Simulation summary

Q: What does r2SCAN give for a (110)-oriented surface of MnRu2Ga2Ge in P4mm?
A: The work function φ is 4.7 eV.

Task: estimate the r2SCAN result for a (01-15)-oriented surface of Sc3B4C in R-3m.
Answer: work function φ 3.1 eV

Q: What does r2SCAN give for a (331)-oriented surface of Ru2MnAl in Fm-3m?
A: The work function φ is 4.5 eV.

Q: What does r2SCAN give for a (031)-oriented surface of CrFe2P3 in Pnma?
A: The work function φ is 5.2 eV.

Q: What does r2SCAN give for a (105)-oriented surface of MnZn2 in I4/mmm?
A: The work function φ is 4.2 eV.

Q: What does r2SCAN give for a (010)-oriented surface of HfTi2C3 in Immm?
A: The work function φ is 4.4 eV.

Q: What does r2SCAN give for a (110)-oriented surface of MnFeCoGe in F-43m?
A: The work function φ is 4.7 eV.

Q: What does r2SCAN give for a (213)-oriented surface of Nb2Mn in I4/mmm (nonmagnetic calculation)?
A: The work function φ is 3.7 eV.